compound & system & method & remark & result \\
\hline
ferroelectric Pca2_1 Hf$_{0.5}$Zr$_{0.5}$O$_{2}$(111) film sandwiched between Ru(0001) electrodes under short-circuit conditions & 6 cation planes thick, ordered alloy, hcp Ru strained to fit the film, abrupt single-domain model, polarization counted from cubic fluorite, with 1/2 O added for each outermost cation at its top interface, polarized toward the top interface, at the interface that the polarization points toward & r²SCAN+rVV10 & not checked against measurements & Zr(film)–Ru(electrode) contacts per unit interface area 13.3 per nm²; minimum Zr(film)–Ru(electrode) interatomic distance d$_{min}$ 3.27 Å; average Zr(film)–Ru(electrode) contact distance 3.47 Å \\
ferroelectric orthorhombic (Pca2_1) Hf$_{0.5}$Zr$_{0.5}$O$_{2}$(001) sandwiched between RuAl(110) electrodes under short-circuit conditions & 8 cation planes thick, ordered alloy, CsCl-type RuAl strained to fit the film, abrupt single-domain model, polarization counted from cubic fluorite, at the interface that the polarization points toward & r²SCAN+rVV10 & not checked against measurements; the film reconstructed here & Zr(film)–Ru(electrode) contacts per unit interface area 7.6 per nm²; minimum Zr(film)–Ru(electrode) interatomic distance d$_{min}$ 2.48 Å; average Zr(film)–Ru(electrode) contact distance 3.02 Å; Hf(film)–Ru(electrode) contacts per unit interface area 7.6 per nm²; minimum Hf(film)–Ru(electrode) interatomic distance d$_{min}$ 2.58 Å; average Hf(film)–Ru(electrode) contact distance 3.10 Å \\